## aqueous equilibrium [TiO(H2O)5]²⁺ + NO3⁻ + H⁺ ⇌ [Ti(NO3)(OH)(H2O)4]²⁺ + H2O, ligand, in any protonation state: nitrate
DLPNO-CCSD(T)/CBS//B3LYP-D4 plus ωB97M-V/SMD solvation with no outer waters and a literature proton hydration energy results
remark: not checked against measurements, and ωB97M-V/SMD's mean absolute error on binding constants is 8.1 log units
log K at 25 °C: -12.7

## splitting of surface-bound Si2Cl6 into 2 surface-bound SiCl3 fragments on silicon-terminated Mo3Si(110)
harmonic transition-state theory on r2SCAN+rVV10//rev-vdW-DF2 results
remark: the same calculation in rev-vdW-DF2 missed its lab check on barriers; only an estimate, as no saddle converged
log10 k_fwd (s⁻¹) at 200 °C: 7.5
log10 k_fwd (s⁻¹) at 300 °C: 8.5
log10 k_fwd (s⁻¹) at 400 °C: 9.2
log10 of the reverse rate constant in s⁻¹ at 300 °C, per site at unit coverages: -8.0
log10 of the reactive sticking probability at 300 °C: -3.0

## Ag-for-W substitution in amorphous WSi2, unweighted average over sites
PBEsol on r2SCAN geometries results
remark: not checked against measurements; a learned potential made the glass
substitutional formation energy referenced to bulk Ag and bulk W: 1.78 eV

## bare Mo(110), surface Mo atom (bonded to 10 Mo, and to Hf of the adsorbate; 0.1 Å below the adsorbate-free surface's top heavy atom) beside intact adsorbed HfF4, coverage 0.89 per nm²
r2SCAN on r2SCAN+rVV10 geometries results
Mo Bader charge (ground state): -0.32 e
Bader atomic charge q(Mo) in the core-hole final state, hole charge counted: -0.78 e